First-principles data

Within AM05, Y2Co3RuGe4 (space group P-4m2) is found to have a density of states within about 0.4 eV of the Fermi level of 0.645 states/eV per atom, a spin polarisation near the Fermi level of 7.74 % and a largest spin moment on one atom of 0.334 μB. Within SCAN, Ru3Ir (space group P63/mmc) is found to have a density of states within about 0.4 eV of the Fermi level of 0.793 states/eV per atom. Within r²SCAN, WNi3 (space group P4/mmm) is found to have a density of states within about 0.4 eV of the Fermi level of 1.441 states/eV per atom. TiAg (space group Pmma) was studied in v2-sregTM, where its density of states within about 0.4 eV of the Fermi level equals 0.906 states/eV per atom, its spin polarisation near the Fermi level equals 13.12 % and its largest spin moment on one atom equals 0.871 μB. Within r²SCAN+rVV10, Hf2Nb2C2SeS (space group P3m1) (2 + 2 superlattice) is found to have a density of states within about 0.4 eV of the Fermi level of 0.330 states/eV per atom. Within GGA-PBEsol, HfZrCuAgSn4 (space group Pmm2) (1 + 1 superlattice) is found to have a density of states within about 0.4 eV of the Fermi level of 0.427 states/eV per atom. Within r²SCAN, Ru2CuAl3 (space group Cmmm) is found to have a density of states within about 0.4 eV of the Fermi level of 0.289 states/eV per atom. Within GGA-PBEsol, Y2Co3RuSi2Ge2 (space group Pm) (2 + 2 superlattice) is found to have a density of states within about 0.4 eV of the Fermi level of 0.617 states/eV per atom and a spin polarisation near the Fermi level of 6.10 %. Within GGA-PBEsol, K2Ga2O2TeS (space group Pmm2) (1 + 1 superlattice) (remark: doubtful: the k-mesh, or the interpolation on it, may be too coarse) is found to have a density of states within about 0.4 eV of the Fermi level of 0.151 states/eV per atom. Ir2CoNi (space group I-4m2) was studied in WC, where its density of states within about 0.4 eV of the Fermi level equals 1.334 states/eV per atom. Within SG4, LuIrAl2 (space group Cmcm) is found to have a density of states within about 0.4 eV of the Fermi level of 0.529 states/eV per atom. KRuO3 (space group Pm-3m) was studied in LAK, where its density of states within about 0.4 eV of the Fermi level equals 0.737 states/eV per atom. La2Rh4Si4ON (space group P4/nmm) (2 + 2 superlattice) was studied in r²SCAN, where its density of states within about 0.4 eV of the Fermi level equals 0.366 states/eV per atom. BaSrHgSn (space group P4/mmm) (1 + 1 superlattice) was studied in TPSS, where its density of states within about 0.4 eV of the Fermi level equals 0.573 states/eV per atom. Within GGA-PBEsol, silver indium telluride (space group Pmn21) is found to have a density of states within about 0.4 eV of the Fermi level of 0.121 states/eV per atom. Zr3GaN (space group Cmcm) was studied in r²SCAN, where its density of states within about 0.4 eV of the Fermi level equals 0.542 states/eV per atom.